HfGeTe₄ (010)/MgAl₂O₄ (110); r2SCAN+rVV10; separation work 0.451 J/m^2; minimum atom–atom distance between film and substrate 2.30 Å; interface dipole potential 0.0918 eV
B₆As (011̄2)/LiO (0001); r2SCAN+rVV10; separation work 4.37 J/m^2; minimum atom–atom distance between film and substrate 1.33 Å; interface dipole potential 2.60 eV
R-3m NaTlO2(10-14) on P42/mnm SnO2(110), fit 2; r2SCAN+rVV10; separation work 1.15 J/m^2; minimum atom–atom distance between film and substrate 2.08 Å; interface dipole potential -2.62 eV
Im-3m Na(110) on I4/mcm Ir3Si(101); r2SCAN+rVV10; separation work 1.69 J/m^2; minimum atom–atom distance between film and substrate 2.79 Å; contact potential -2.24 eV
Cs (110)/bcc W (110); r2SCAN+rVV10; separation work 0.959 J/m^2; minimum atom–atom distance between film and substrate 3.41 Å; contact potential -2.89 eV
monoclinic HfZrO₄ (001) [ferroelectric hafnia (100)]/YN (100); r2SCAN+rVV10; separation work 1.71 J/m^2; minimum atom–atom distance between film and substrate 2.23 Å; interface dipole potential 2.47 eV
TiN (100)/HfPdSn (100); r2SCAN+rVV10 (remark: this method failed a lab check: work of separation); separation work 1.33 J/m^2
CaCN₂ (011̄2)/La₄O₄Se₃ (110); r2SCAN+rVV10; separation work 0.887 J/m^2; minimum atom–atom distance between film and substrate 2.35 Å; interface dipole potential 0.160 eV